Simulation summary

With HSE06, we obtain for the vacancy–N complex (VGa–NP) in zinc blende GaP (charge -1, spin 1, about C3v symmetry, nucleus: P with 3 Ga at 2.34 to 2.36 Å, with the most spin, mean of 3 alike) (remark: the isotropic part lacks core polarization) an isotropic ³¹P hyperfine coupling constant of 257 MHz and a ³¹P anisotropic hyperfine coupling constant b (A∥ = a + 2b) of 78.1 MHz.